{"compound": "Sc-Ti-Co compound ScTiCo2", "space_group": "I4/mmm", "method": "PBEsol", "electronic DOS in a window of about ±0.4 eV centered on the Fermi energy [states/eV per atom]": 0.768, "spin polarization around the Fermi energy [%]": 14.85, "largest local magnetic moment (spin contribution) [μ_B]": 0.652}
{"compound": "ordered ZnS0.75Te0.25", "space_group": "I-42m", "method": "WC+SOC", "harmonic mean of the directional hole effective masses [mₑ]": 0.325}
{"compound": "ordered In0.4Al0.6N", "space_group": "R3m", "system": "pressurized to 5 GPa", "method": "MGGAC", "theoretical VBM–CBM gap [eV]": 1.6}
{"compound": "Ta-Pd compound TaPd", "space_group": "P4/mmm", "method": "PBEsol", "volume [A^3/atom]": 16}
{"compound": "AgZn2AlSe2S2", "space_group": "Fmm2", "method": "GW (G0W0 from r2SCAN)", "theoretical VBM–CBM gap [eV]": 2.8}
{"compound": "Y4Ge2Br3Cl", "space_group": "Cm", "method": "rVV10", "volume [A^3/atom]": 29}
{"compound": "BaLu2ZnSe5 (barium lutetium zinc selenide)", "space_group": "I4/mcm", "method": "PBEsol", "Debye temperature ΘD from the average sound velocity [K]": 228.9}
{"compound": "InAlTe3", "space_group": "R3c", "method": "LDA", "E_form [eV/atom]": -0.3}